DFT results

r2SCAN+U predicts that tetragonal CaMg6VO8 (P4/mmm, tetragonal) has an ω_max of 714 cm⁻¹, a zone-center wavenumber νLO of the highest longitudinal mode of 705 cm⁻¹, a DOS-weighted average phonon frequency ωav of 367 cm⁻¹, a θD (from mean phonon frequency) of 705 K, a largest gap in the phonon spectrum of 0 cm⁻¹ and a zero-point energy of 68.3 meV/atom.
r2SCAN + SOC gives ZrRhP (Pnma) (remark: The undoped crystal's own electrons and holes change the coefficient by 10 μV/K or more up to 10²¹ per cm³ at 300 K, up to 10²¹ at 600 K and up to 10²¹ at 900 K, and the second set's often at heavier doping and lower temperature too. Those values, of which some even have their sign reversed, hang on the overlap, and on giving electrons and holes the same relaxation time. r2SCAN can close a real gap. HSE06 gives these bands no gap) an undoped thermopower at room temperature with ∇T along c of 8 μV/K, an undoped thermopower at 600 K with ∇T along c of -14 μV/K and an undoped thermopower at 900 K with ∇T along c of -27 μV/K.